{"compound": "amorphous InGaZnO4 of low density (4.75 g/cm³)", "system": "Zn atom (bonded to 4 O; 3.30 Å from the defect) at an O vacancy holding one H (charge +1; as H on metal; the missing O was bonded to 2 In and 1 Ga; nearest metals Ga at 1.7 Å, In at 2.1 Å, Zn at 3.3 Å, In at 3.4 Å and In at 3.6 Å)", "method": "HSE06 on r2SCAN geometries", "remark": "such values missed their lab check; a learned potential made the glass; includes a lasting rearrangement of the glass", "C_Q (e²qQ/h) of ⁶⁷Zn [MHz]": -31.6}